First-principles data

With r2SCAN+rVV10 with HSE06 band edges, we obtain for Pm on Cd's site in MgCd2Se2S in Cmc21 (in the growth that favours it most) a midgap formation energy of 0.47 eV.
Calculations on a Li atom occupying a Mg lattice site in AlMg2AgTe4 in I-42m (growth conditions giving the lowest defect formation energy) with r2SCAN+rVV10 with HSE06 band edges (remark: further charges may be stable) yield a midgap formation energy of 0.00 eV.
Calculations on an O vacancy in Pt3Ca2O8 in R-3m (6c site (0, 0, 0.1), in equilibrium with the host's decomposition products) with r2SCAN with HSE06 band edges (remark: further charges may be stable) yield a midgap formation energy of 1.55 eV.
Calculations on a Se vacancy in HgAg2GeSeS3 in Cm (growth conditions giving the lowest defect formation energy) with r2SCAN with HSE06 band edges (remark: further charges may be stable) yield a midgap formation energy of 1.19 eV.
Calculations on C on P's site in Rb2Zn2AsP in P-6m2 (in the growth that favours it most) with r2SCAN+rVV10 with HSE06 band edges (remark: further charges may be stable) yield a midgap formation energy of 3.15 eV.
Calculations on a Te atom occupying a Sb lattice site in Sr4SbAsO in I4mm (growth conditions giving the lowest defect formation energy) with r2SCAN+rVV10 with HSE06 band edges yield a midgap formation energy of -0.34 eV.
Calculations on an As atom occupying a Se lattice site in clausthalite (lead selenide) (growth conditions giving the lowest defect formation energy) with r2SCAN+rVV10 with HSE06 band edges yield a midgap formation energy of 0.17 eV.
Calculations on Cu at an interstitial site in orthorhombic yttrium fluoride in Pnma (growth conditions giving the lowest defect formation energy) with r2SCAN with HSE06 band edges (remark: further charges may be stable) yield a midgap formation energy of 3.27 eV.